Simulation summary

DFT-r2SCAN gives AlSi4C4N (P3m1) a cell volume per atom of 10.4 Å^3/atom.

derived from HSE06, and from the study of self-trapping (r2SCAN, with the carrier's self-interaction removed) predicts that orthorhombic AsBCsNbO6 (Pna2_1) has a calculated energy gap minus the level depth of the self-trapped hole polaron of 2.26 eV.

DFT-HSE06 predicts that TiO2 (I4/m) has a calculated VBM–CBM gap of 3.98 eV. Measurements on TiO2 (phase not stated) find a band gap of 3.0 eV (298 K).

r2SCAN+rVV10 gives monoclinic BiInO6Sr2 (P2_1/c) an E_form of -2.23 eV atom⁻¹.

DFT-r2SCAN gives the (211) surface of V2TcFe (Fm-3m) an E_vac − EF of 4.07 eV.

DFT-r2SCAN predicts that cubic CdCu4Tb (F-43m) has a shear modulus μ of 53 GPa and an E-modulus of 138 GPa.

DFT-r2SCAN predicts that the (311) surface plane of cubic Co2MnSc (Fm-3m) has a γ_surf of 1.76 J/m².

DFT-r2SCAN predicts that trigonal Al2InO6Sc (P-3m1) has a density of 4.84 g/cc, a formation energy with respect to competing phases of 73 meV/atom and a cohesive energy of the solid of 6.07 eV atom⁻¹.

r2SCAN+rVV10 gives the (0001) surface plane of rhombohedral P2Ra2S6 (R-3m) an ionization potential (IP) of 5.67 eV.

DFT-HSE06 gives cubic B6O13Pb4 (I-43m) a calculated VBM–CBM gap of 3.94 eV.

DFT-r2SCAN predicts that the (210) surface of ZrNi4Si2 (P42/mnm) (no spin) has a γ_surf of 2.35 J/m².

DFT-PBEsol gives rhombohedral Ba6CsO21Zr7 (R-3) a density of 6.23 g/cc, a formation energy with respect to competing phases of 25 meV/atom and a density of states at the Fermi level of 0.41 per eV per atom.